- an O vacancy with added H near the interface of amorphous Al2O3 on β-Ga2O3(-201), 3.1 Å into the amorphous Al2O3 from interface 1: TASK (remark: one site in one model; shallow levels aren't counted; the passivant doesn't stay bonded at the defect; includes a wider rearrangement of the stack; its depth differs with its charge) stable charge with the Fermi level at the VBM of β-Ga2O3 3 e, stable charge with the Fermi level at the CBM of β-Ga2O3 1 e